SiCl4 adsorbed on Si-terminated HfSi(210) (axes b < c < a) by detailed balance with unit sticking on rev-vdW-DF2 (remark: this method missed its lab check on binding energies) → lg(k_des/s⁻¹) at T = 200 °C 9.6, lg(k_des/s⁻¹) at T = 300 °C 10.6, lg(k_des/s⁻¹) at T = 400 °C 11.3
CH2NH adsorbed on Si-terminated Mo3Si(110) by detailed balance with unit sticking on optB88-vdW//rev-vdW-DF2 (remark: the same calculation in rev-vdW-DF2 missed its lab check on binding energies) → lg(k_des/s⁻¹) at T = 200 °C 1.1, lg(k_des/s⁻¹) at T = 300 °C 4.0, lg(k_des/s⁻¹) at T = 400 °C 6.0